Q: What does self-consistent phonons (a learned potential corrected by PBEsol, on DFT's structure as the potential relaxed it when warm) give for brannerite-type V2ZnO6 (temperature: 300)?
A: The lowest static phonon frequency in the superlattice at room temperature (SCPH, PBEsol-corrected potential) is 26 1/cm, the static frequency of the softest cell-doubling phonon at room temperature (SCPH, PBEsol-corrected potential) is 38 1/cm, the lowest optical phonon frequency at Γ in the static limit at room temperature from SCPH with a PBEsol-corrected interatomic potential is 60 1/cm, the static frequency of the lowest zone-center optical phonon, if polar, at room temperature (SCPH, PBEsol-corrected potential) is 60 1/cm, the 300 K anharmonicity metric σ computed by SCPH with a machine-learned force field corrected to PBEsol is 0.24 and the F_vib(300 K) from SCPH with a PBEsol-corrected MLIP is 44.9 meV/atom.

Q: What does self-consistent phonons (a learned potential corrected by PBEsol, on DFT's structure as the potential relaxed it when warm) give for rhombohedral NbTi4C4N in #166 (temperature: 300)?
A: The lowest static phonon frequency in the superlattice at room temperature (SCPH, PBEsol-corrected potential) is 65 1/cm, the static frequency of the softest cell-doubling phonon at room temperature (SCPH, PBEsol-corrected potential) is 65 1/cm, the lowest optical phonon frequency at Γ in the static limit at room temperature from SCPH with a PBEsol-corrected interatomic potential is 129 1/cm, the 300 K anharmonicity metric σ computed by SCPH with a machine-learned force field corrected to PBEsol is 0.15, the average atomic volume at room temperature calculated within SCPH on a PBEsol-corrected potential is 10.12 Å³ per atom and the F_vib(300 K) from SCPH with a PBEsol-corrected MLIP is 63.6 meV/atom.